First-principles data

[HSE06] gallium nitride GaN in P6cc, no. 184: formation energy = -0.36 eV/atom; vs observed: GaN (P63mc): formation enthalpy = -37.7 kcal/mol (standard heat of formation extracted from N2 equilibrium pressure curve, equilibrium N2 pressure)
[r²SCAN+U] nickel vanadium oxide NiVO4 in C2/c, no. 15: formation energy = -1.70 eV/atom
[r2SCAN] Ta4CN3H3 in P-6m2, no. 187: formation energy = -0.54 eV/atom
[r²SCAN+rVV10] iron gallium germanide FeGa2Ge in P4_2nm, no. 102: formation energy = 0.01 eV/atom
[HSE06] ScCrV3MoO9 in P-3, no. 147: formation energy = -2.65 eV/atom
[r2SCAN] K3Yb(OH)6 in C2/c, no. 15: formation energy = -1.67 eV/atom
[r2SCAN] Y2O2(CO3) in Cmcm, no. 63: formation energy = -3.06 eV/atom
[r2SCAN] iron nickel telluride FeNi2Te in Cmcm, no. 63: formation energy = 0.05 eV/atom